First-principles data

Formula	Space group	Method	Hybrid-DFT (HSE06) adsorption energy for *N [eV]	Hybrid-DFT (HSE06) adsorption energy for *O [eV]	HSE06 adsorption energy difference ΔE_N* − ΔE_O* [eV]
Ni10Cu2Zn4N3(001) slab	I4/mmm	the study of adsorption in HSE06 (starting from r²SCAN's structures)	0.57	0.47	0.10